First-principles data

gas-phase dissociation AuCl(NH3)⁻ (in loosely held pieces) → Au(NH3)⁻ (as loosely held pieces) + Cl | ωB97M-V//ωB97X-D3(BJ) (remark: not checked against measurements; unsure, as CCSD(T) disagrees) | dissociation energy at 0 K: 3.10 eV
the gas-phase dissociation ZnMe(NSi2H6)⁻ → ZnMe⁻ + NSi2H6 | ωB97M-V//ωB97X-D3(BJ) (remark: not checked against measurements) | dissociation energy at 0 K: 3.42 eV
bond cleavage in gaseous HfF3(OH)⁻ yielding HfF2(OH)⁻ and a neutral F atom | ωB97M-V//ωB97X-D3(BJ) (remark: not checked against measurements) | dissociation energy at 0 K: 6.01 eV
gas-phase dissociation 4-NCC6H4NH2⁺ → C6H6N⁺ (SMILES Nc1cc[c]cc1) + CN, parent molecule: 4-aminobenzonitrile | ωB97M-V//ωB97X-D3(BJ) (remark: not checked against measurements) | dissociation energy at 0 K: 5.62 eV
gas-phase elimination of atomic iodine from NbI3⁺ yielding NbI2⁺ | ωB97M-V//ωB97X-D3(BJ) (remark: not checked against measurements; includes a large, rough spin-orbit shift) | dissociation energy at 0 K: 2.90 eV
bond cleavage in gaseous CHBrI⁻ yielding CHI⁻ and a neutral Br atom | ωB97M-V//ωB97X-D3(BJ) (remark: not checked against measurements) | dissociation energy at 0 K: 3.10 eV
gas-phase dissociation Hf(SMe)4⁻ → Hf(SMe)3⁻ + SMe | ωB97M-V//ωB97X-D3(BJ) (remark: not checked against measurements; a ground state's spin is unsure) | dissociation energy at 0 K: 4.26 eV
the gas-phase dissociation AlH(OtBu)⁺ (rearranged) → AlH + OtBu⁺ (rearranged) | ωB97M-V//ωB97X-D3(BJ) (remark: not checked against measurements) | dissociation energy at 0 K: 2.70 eV
bond cleavage in gaseous TeO(OH)⁻ yielding Te(OH)⁻ and a neutral O atom | ωB97M-V//ωB97X-D3(BJ) (remark: not checked against measurements) | dissociation energy at 0 K: 3.60 eV
the gas-phase dissociation AlH2(nBu)⁻ → AlH2 + nBu⁻ | ωB97M-V//ωB97X-D3(BJ) (remark: not checked against measurements) | dissociation energy at 0 K: 3.54 eV
gas-phase elimination of atomic oxygen from RuOF3⁺ yielding RuF3⁺ | ωB97M-V//ωB97X-D3(BJ) (remark: not checked against measurements; a ground state's spin is unsure) | dissociation energy at 0 K: 3.29 eV
reaction Pt(CO)2(PF3)⁺(g) → Pt(CO)2(g) + PF3⁺(g) | ωB97M-V//ωB97X-D3(BJ) (remark: not checked against measurements) | dissociation energy at 0 K: 4.14 eV